Simulation summary

[DFT-LDA] CoIrNi4Cu2 in I4/mmm, tetragonal (remark: doubtful: it includes the strain energy of another functional's geometry): energy of mixing from CoNi2Cu and IrNi2Cu in the P4/mmm structure = 4.802 meV/atom